Simulation summary

## Ca2Ag (space group Pnma)
r2SCAN+rVV10 results
lowest of the three principal plasma energies: 3.38 eV
solar absorptivity of a planar surface: 24 %
−ε′/ε″ (300 nm): 0.00
intermediate principal plasma energy normalized to the largest: 0.99

## ScRuB2 (space group Pnma), wavelength: 633, thickness: 10
DFT-r2SCAN results
lowest of the three principal plasma energies: 1.97 eV
intermediate principal plasma energy normalized to the largest: 0.98
reflectance R at λ = 633 nm: 52 %
−ε′/ε″ (633 nm): 0.00
CIE 1976 lightness (L*): 77
CIELAB a*: 0.00

## NaCaCu2O4 (space group Amm2)
r2SCAN+rVV10 results
lowest of the three principal plasma energies: 0.52 eV
solar absorptivity of a planar surface: 68 %
−ε′/ε″ (633 nm): 0.00
reflectance R at λ = 633 nm: 29 %

## AgScOBr (space group Pmmn)
r2SCAN+rVV10 results
lowest of the three principal plasma energies: 0.17 eV
solar absorptivity of a planar surface: 59 %
−ε′/ε″ (633 nm): 0.00
reflectance R at λ = 633 nm: 34 %
difference in reflectivity between polarization directions at a wavelength of 633 nm: 36 points

## K3BaMgSi (space group P4/nmm), wavelength: 633, thickness: 10
DFT-PBEsol results
lowest of the three principal plasma energies: 1.68 eV
reflectance R at λ = 633 nm: 30 %
−ε′/ε″ (633 nm): 0.00
CIE 1976 lightness (L*): 62
CIELAB a*: 2
CIELAB b*: -6

## KSrTa2O6 (space group P4/mmm), wavelength: 633, thickness: 10
DFT-PBE results
lowest of the three principal plasma energies: 3.74 eV
width of the transparency window above the lowest plasmon: 2.49 eV
reflectance R at λ = 633 nm: 1 %
−ε′/ε″ (633 nm): 0.00
CIE 1976 lightness (L*): 18
CIELAB a*: 5

## Li2Pt2ZnGe2 (space group Pmm2), wavelength: 633, thickness: 10
DFT-PBEsol results
lowest of the three principal plasma energies: 6.20 eV
intermediate principal plasma energy normalized to the largest: 0.98
reflectance R at λ = 633 nm: 79 %
−ε′/ε″ (633 nm): 2.04
CIE 1976 lightness (L*): 83
CIELAB a*: 6

## Sc3Ti2N5 (space group R-3m)
DFT-r2SCAN results
lowest of the three principal plasma energies: 3.18 eV
solar absorptivity of a planar surface: 52 %
−ε′/ε″ (633 nm): 0.00
reflectance R at λ = 633 nm: 17 %
visible light transmission (VLT) at 10 nm film thickness: 69 %
difference in reflectivity between polarization directions at a wavelength of 633 nm: 3 points

## KMoO3 (space group Pm-3m)
DFT-r2SCAN results
lowest of the three principal plasma energies: 5.08 eV
solar absorptivity of a planar surface: 36 %
visible light transmission (VLT) at 200 nm film thickness: 41 %

## NaCa3Cu2O6 (space group Cm), wavelength: 800, thickness: 10
DFT-PBEsol results
lowest of the three principal plasma energies: 0.18 eV
width of the transparency window above the lowest plasmon: 0.00 eV
reflectance R at λ = 800 nm: 35 %
−ε′/ε″ (800 nm): 0.00
CIE 1976 lightness (L*): 53
CIELAB a*: 3

## KPtSi (space group Pnma), wavelength: 633, thickness: 10
DFT-PBEsol results
lowest of the three principal plasma energies: 0.95 eV
intermediate principal plasma energy normalized to the largest: 0.21
reflectance R at λ = 633 nm: 42 %
−ε′/ε″ (633 nm): 0.00
CIE 1976 lightness (L*): 62
CIELAB a*: 14

## NbW2Al (space group P4_2/mmc), wavelength: 633, thickness: 10
DFT-PBEsol results
lowest of the three principal plasma energies: 2.60 eV
reflectance R at λ = 633 nm: 58 %
−ε′/ε″ (633 nm): 0.00
CIE 1976 lightness (L*): 80
CIELAB a*: 1
CIELAB b*: 2

## Ac3In (space group Pm-3m), wavelength: 532, thickness: 10
DFT-PBEsol results
lowest of the three principal plasma energies: 4.26 eV
intermediate principal plasma energy normalized to the largest: 1
reflectance R at λ = 532 nm: 63 %
−ε′/ε″ (532 nm): 0.48
CIE 1976 lightness (L*): 86
CIELAB a*: 5

## CaPtN (space group P4/mmm), wavelength: 633, thickness: 10
DFT-PBEsol results
lowest of the three principal plasma energies: 1.99 eV
intermediate principal plasma energy normalized to the largest: 0.21
width of the transparency window above the lowest plasmon: 0.00 eV
reflectance R at λ = 633 nm: 55 %
−ε′/ε″ (633 nm): 0.00
CIE 1976 lightness (L*): 80

## CaY2C6 (space group I4/mmm), wavelength: 532, thickness: 10
DFT-PBEsol results
lowest of the three principal plasma energies: 4.17 eV
width of the transparency window above the lowest plasmon: 0.81 eV
reflectance R at λ = 532 nm: 49 %
−ε′/ε″ (532 nm): 1.32
CIE 1976 lightness (L*): 81
CIELAB a*: 9

## Sc2TiN3 (space group P-3m1)
DFT-r2SCAN results
lowest of the three principal plasma energies: 2.97 eV
solar absorptivity of a planar surface: 56 %
−ε′/ε″ (633 nm): 0.00
reflectance R at λ = 633 nm: 19 %
visible light transmission (VLT) at 10 nm film thickness: 67 %
difference in reflectivity between polarization directions at a wavelength of 633 nm: 10 points

## CaAl2TaN4 (space group P-3m1)
r2SCAN+rVV10 results
lowest of the three principal plasma energies: 0.19 eV
solar absorptivity of a planar surface: 60 %
−ε′/ε″ (1550 nm): 5.34
reflectance R at λ = 1550 nm: 69 %
visible light transmission (VLT) at 10 nm film thickness: 88 %
difference in reflectivity between polarization directions at a wavelength of 1550 nm: 76 points

## SrBiI (space group P4/nmm)
DFT-r2SCAN results
lowest of the three principal plasma energies: 0.37 eV
solar absorptivity of a planar surface: 42 %
−ε′/ε″ (633 nm): 0.52
reflectance R at λ = 633 nm: 68 %
visible light transmission (VLT) at 10 nm film thickness: 86 %

## Mg2Hg2In (space group I4mm), wavelength: 250, thickness: 10
DFT-PBE results
lowest of the three principal plasma energies: 7.67 eV
reflectance R at λ = 250 nm: 84 %
−ε′/ε″ (250 nm): 4.47
CIE 1976 lightness (L*): 95
CIELAB a*: 0.00
CIELAB b*: 0.00

## LiTi2O4 (space group Imm2), wavelength: 633, thickness: 200
DFT-PBEsol results
lowest of the three principal plasma energies: 0.76 eV
width of the transparency window above the lowest plasmon: 0.78 eV
reflectance R at λ = 633 nm: 30 %
−ε′/ε″ (633 nm): 0.00
CIE 1976 lightness (L*): 45
CIELAB a*: 22

## cubic perovskite BaNbO3, wavelength: 633, thickness: 10
DFT-PBEsol results
lowest of the three principal plasma energies: 4.78 eV
width of the transparency window above the lowest plasmon: 0.42 eV
reflectance R at λ = 633 nm: 60 %
−ε′/ε″ (633 nm): 1.77
CIE 1976 lightness (L*): 37
CIELAB a*: 57

## Ca2PdGe3 (space group P6/mmm)
DFT-r2SCAN results
lowest of the three principal plasma energies: 3.01 eV
solar absorptivity of a planar surface: 54 %
−ε′/ε″ (633 nm): 0.00
reflectance R at λ = 633 nm: 37 %
visible light transmission (VLT) at 10 nm film thickness: 26 %
difference in reflectivity between polarization directions at a wavelength of 633 nm: 26 points

## SrZnN (space group P4/nmm)
DFT-r2SCAN results
lowest of the three principal plasma energies: 0.97 eV
solar absorptivity of a planar surface: 64 %
−ε′/ε″ (633 nm): 0.00
reflectance R at λ = 633 nm: 24 %
visible light transmission (VLT) at 10 nm film thickness: 59 %

## palladium diantimonide (PdSb2) (space group Fm-3m), wavelength: 633, thickness: 10
DFT-PBEsol results
lowest of the three principal plasma energies: 4.93 eV
reflectance R at λ = 633 nm: 62 %
−ε′/ε″ (633 nm): 0.10
CIE 1976 lightness (L*): 86
CIELAB a*: -6
CIELAB b*: 2

## Li2BiSb (space group Fm-3m), wavelength: 300, thickness: 10
DFT-r2SCAN results
lowest of the three principal plasma energies: 9.57 eV
energy of the lowest plasmon mode: 3.90 eV
width of the transparency window above the lowest plasmon: 0.07 eV
reflectance R at λ = 300 nm: 7 %
−ε′/ε″ (300 nm): 0.00
CIE 1976 lightness (L*): 99

## half-Heusler magnesium silver antimonide
DFT-r2SCAN results
lowest of the three principal plasma energies: 2.48 eV
solar absorptivity of a planar surface: 57 %
−ε′/ε″ (250 nm): 0.90
reflectance R at λ = 250 nm: 61 %
visible light transmission (VLT) at 10 nm film thickness: 27 %

## LiBiSb (space group F-43m), wavelength: 250, thickness: 10
DFT-r2SCAN results
lowest of the three principal plasma energies: 10.38 eV
energy of the lowest plasmon mode: 4.77 eV
width of the transparency window above the lowest plasmon: 0.35 eV
reflectance R at λ = 250 nm: 3 %
−ε′/ε″ (250 nm): 0.00
CIE 1976 lightness (L*): 98

## Li2Hg2Al (space group I4mm), wavelength: 350, thickness: 10
DFT-PBEsol results
lowest of the three principal plasma energies: 6.52 eV
intermediate principal plasma energy normalized to the largest: 1
reflectance R at λ = 350 nm: 72 %
−ε′/ε″ (350 nm): 1.57
CIE 1976 lightness (L*): 93
CIELAB a*: -2

## Ba2PtBi2 (space group Immm), wavelength: 633, thickness: 10
DFT-PBEsol results
lowest of the three principal plasma energies: 0.97 eV
intermediate principal plasma energy normalized to the largest: 0.75
reflectance R at λ = 633 nm: 49 %
−ε′/ε″ (633 nm): 0.00
CIE 1976 lightness (L*): 76
CIELAB a*: -5

## SnNbS2 (space group P6_3/mmc)
DFT-r2SCAN results
lowest of the three principal plasma energies: 2.07 eV
solar absorptivity of a planar surface: 50 %
−ε′/ε″ (633 nm): 0.00
reflectance R at λ = 633 nm: 45 %
visible light transmission (VLT) at 10 nm film thickness: 44 %

## In7N5 (space group P3m1)
r2SCAN+rVV10 results
lowest of the three principal plasma energies: 1.39 eV
solar absorptivity of a planar surface: 58 %
−ε′/ε″ (633 nm): 0.00
reflectance R at λ = 633 nm: 23 %
visible light transmission (VLT) at 10 nm film thickness: 52 %
difference in reflectivity between polarization directions at a wavelength of 633 nm: 18 points

## Y2HgZn3 (space group P6/mmm), wavelength: 633, thickness: 10
r2SCAN+rVV10 results
lowest of the three principal plasma energies: 3.96 eV
reflectance R at λ = 633 nm: 57 %
−ε′/ε″ (633 nm): 0.47
CIE 1976 lightness (L*): 77
CIELAB a*: 1
CIELAB b*: 18